First-principles data

## one additional Cl atom incorporated in an amorphous Ta75Si25 matrix, in a single cell, at the most stable site, nearest Ta atoms at 2.39, 2.44, 2.51, 2.51, 2.60, 2.80 Å
DFT (r2SCAN) results
remark: a most stable site has a host atom moved to another place, and a lower one may have been missed; a learned potential made the glass
Bader charge of Cl: -0.97 e
rough partial volume of Cl: 16.9 Å³
largest displacement of a host atom (one of Ta): 2.08 Å

## h-BN [P63/mmc], Be on B's site next to a vacancy of N, at the measured lattice, charge +1, spin 1/2, about Cs symmetry, nucleus: N with 3 B at 1.38 to 1.48 Å, 1.38 Å from the atom with the most spin, mean of 2 alike, the higher in isotropic coupling's size of 2 such
hybrid DFT (HSE06) results
remark: this charge is never the stable one
principal ¹⁴N hyperfine value (smallest in size): 4.37 MHz
principal ¹⁴N hyperfine value (middle in size): 5.31 MHz
principal ¹⁴N hyperfine value (largest in size): 11.5 MHz
core-polarization part of the isotropic ¹⁴N hyperfine coupling: -1.27 MHz

## β-Si3N4 [P63/m], Os on Si's site, charge -1, spin 1/2, about Cs symmetry, nucleus: N with 2 Si at 1.67 Å and 1 Os at 1.89 Å, 1.89 Å from the atom with the most spin
r2SCAN on HSE06 geometries results
quadrupole coupling eQVzz/h of ¹⁴N: 0.54 MHz
net spin on the atom (in its Voronoi cell): 0.049 electrons

## TaBr5* → TaBr4* + Br* on the Al-terminated Al3Ta(110) surface with 3.6 CH3CH(CH2)CH3/nm² preadsorbed, 1.4 nm² surface supercell
optB88-vdW//rev-vdW-DF2 results
remark: the same calculation in rev-vdW-DF2 missed its lab check on clean surfaces' barriers; the layer rearranges into a higher form than its reference, and a lower one may exist; any barrier to entering the layer is left out
energy of the transition state relative to the gas-phase reactant: -0.25 eV

## fluorinated monoclinic HfO2(-111) with a surface F density of 18.3 × 10¹⁴ cm⁻², surface Hf atom (bonded to 4 F and 4 O; 2.2 Å below the adsorbate-free surface's top heavy atom) beside intact adsorbed ZnEt2, areal coverage of 0.76 per square nanometer
PBEsol ΔSCF on r2SCAN+rVV10 geometries results
remark: its lab check passed, but had no case like this; the surface is metastable, as it has a lower form; its calibration, in a metal, may not carry over; a bond of the surface opens; less sure, as electrons probably drifted into a level that the hole pulls down; less sure for a transition metal in a compound
core-level Hf 4f7/2 binding energy (from the vacuum level of the adsorbate-free surface, calibrated to one measured line): 24.21 eV

## Ga2O3 (amorphous), O atom (of those within 4 Å) whose 1s level changes most at an O vacancy (charge 0)
r2SCAN ΔSCF results
remark: not checked against measurements; a learned potential made the glass; some sites include a lasting rearrangement of the glass
core-level O 1s binding-energy shift (relative to its element's mean in the defect-free film, mean over 33 sites): 0.05 eV
core-level O 1s binding-energy shift (relative to its element's mean in the defect-free film, lowest of 33 sites): -0.90 eV
core-level O 1s binding-energy shift (relative to its element's mean in the defect-free film, highest of 33 sites): 0.74 eV
scatter (1σ) of the core-level O 1s binding-energy shift (over 33 sites): 0.50 eV
core-level O 1s binding-energy shift (relative to its element's mean in the defect-free film, mean over the 28 sites where it's bonded to 3 Ga): 0.07 eV

## Ru(0001), with a full layer of H in fcc hollows, Cl atom (bonded to In; one of 3 alike) of intact adsorbed InCl3, coverage 0.99 per nm²
r2SCAN on r2SCAN+rVV10 geometries results
Bader charge of Cl (ground state): -0.58 e
Bader charge of Cl (with the core hole, counting its charge): 0.06 e
adsorbate's gain of Bader electrons with the core hole (which overstates the charge transfer): 0.48

## InGaZnO4 (amorphous, low density, 5.24 g/cm³), O atom (bonded to 2 In and 2 Zn; 2.85 Å from the defect) at interstitial H (charge +1; as a hydroxyl; nearest metals Ga at 2.4 Å, In at 2.6 Å, Zn at 2.7 Å, Ga at 2.9 Å and Zn at 3.4 Å)
DFT (r2SCAN) results
remark: not checked against measurements; a learned potential made the glass; without the cell's charged background, about 0.2 eV higher per unit of positive charge; with the core hole its sign may differ
initial-state O 1s binding-energy shift (relative to its element's mean in the defect-free film): -0.12 eV
initial-state O 1s binding-energy shift (relative to the same atom without the defect): 0.08 eV